crystal	case	functional	remark	result
Zn replacing Si near the amorphous SiO2/amorphous InGaZnO4 interface (structural model 2)	1.6 Å into the amorphous SiO2 from interface 2, at a site bonded to 4 O	hybrid DFT (HSE06)	one site in one model; includes a wider rearrangement of the stack; involves a charge at which the stack's own anions bond to each other; not converged with the cell's size; this method missed its lab check	trap energy ET − EV for the +2/+1 transition, with respect to the a-InGaZnO4 valence band 0.56 eV; thermodynamic transition level (+2/+1), energy below the conduction band minimum of amorphous InGaZnO4 2.06 eV; trap energy ET − EV for the +2/+1 transition, with respect to the a-SiO2 valence band 1.38 eV; thermodynamic transition level (+2/+1), energy below the conduction band minimum of amorphous SiO2 6.09 eV; trap energy ET − EV for the +1/-2 transition, with respect to the a-InGaZnO4 valence band 1.36 eV; thermodynamic transition level (+1/-2), energy below the conduction band minimum of amorphous InGaZnO4 1.27 eV
V_O–S complex near the a-Al2O3/a-InGaZnO4 interface	5.1 Å into the amorphous Al2O3 from interface 1	TASK	one site in one model; one charge is only metastable; the glass itself may hold the carrier; the passivant doesn't stay bonded at the defect; the defect moves or rebonds away from this site; includes a wider rearrangement of the stack; the same calculation in HSE06 missed its lab check	trap energy ET − EV for the +5/+4 transition, with respect to the a-InGaZnO4 valence band -0.59 eV